Calculated properties

Ag3 Ba2 In4 Li1 (space group P-4m2, No. 115)
functional: PBEsol
reflectance at 589 nm: 66.46 %
refractive index at 589 nm: 1.562
extinction coefficient at 589 nm: 3.473
refractive index at 193 nm: 0.766
extinction coefficient at 193 nm: 1.618